DFT results

Task: estimate the HSE06 hybrid DFT result for Tl4WO5 (I4).
Answer: E_form -1.24 eV/atom

Task: estimate the DFT (PBEsol) result for trigonal CoAu2NiIn (P3m1).
Answer: E_form 0.27 eV/atom

Q: What does rev-vdW-DF2 give for tetragonal LaLuAl2O6 (P4/mmm) (remark: doubtful: it includes the strain energy of another functional's geometry)?
A: The E_form is -3.46 eV/atom.

Task: estimate the DFT (PBEsol) result for trigonal Ir5Ni2Si2Ge2 (P3m1).
Answer: E_form -0.27 eV/atom